Calculated properties

| Formula | Symmetry | Case | Method | Calculated direct band gap [eV] |
|---|---|---|---|---|
| rhombohedral GeSi2N4 | R3m | uniaxially strained by -2.4% along [1-100] | HSE06@PBE | 3.791 |